DFT results

r²SCAN run on HgZnCdSe3 (Cc) finished: computed band gap = 0.59 eV
HSE06 run on NaAuBaSe2 (P2/c, no. 13), fixed NaAuPbSe2 cell finished: computed band gap = 2.68 eV
HSE06 run on SrPdMnGe2 (F222) finished: computed band gap = 0.00 eV
HSE12s run on Ti5MoAl2C4 (P3m1, no. 156) finished: computed band gap = 0.00 eV
PBEsol run on LaScAs (P4/nmm, no. 129), fixed SrScAs cell finished: computed band gap = 0.00 eV
HSE06 run on V6CO2 (P-31m, no. 162) finished: computed band gap = 0.00 eV
HSE06 run on TiSiO4 (Pnc2, no. 30) finished: computed band gap = 4.00 eV
HISS+SOC run on NaLi2BiBr6 (R-3, no. 148) finished: computed band gap = 3.52 eV
r²SCAN0 run on Ga5AlNP5 (Cm) finished: computed band gap = 1.34 eV
LDA run on NiCo4 (I4/m) finished: computed band gap = 0.00 eV
r²SCAN run on CdZrZn2 (P4/mmm), on the lattice of MgZrZn2 finished: computed band gap = 0.00 eV
mBJ run on SeO2 (P42/mbc, no. 135), biaxial ε_∥ = -2%, (001) plane finished: computed band gap = 4.75 eV